First-principles data

hexagonal Al3Hf5C(21-30) (space group P63/mcm) by DFT (r2SCAN) -> surface energy 2.0 J m⁻²